Computed values

formula & space group & system & method & remark & C_Q(⁸⁷Sr) [MHz] & ∫(ρ↑ − ρ↓) dV over the atom's Voronoi cell [electrons] \\
\hline
tetragonal TiSrO3 & I4/mcm & Ti-site vacancy (VTi), charge -3, spin 1/2, about C1 symmetry, nucleus: Sr with 12 O at 2.60 to 3.05 Å, 3.05 Å from the atom with the most spin, mean of 2 alike & r²SCAN on HSE06 geometries & this charge is never the stable one; some of the distortion may be the host's own & 18.7 & 0.000 \\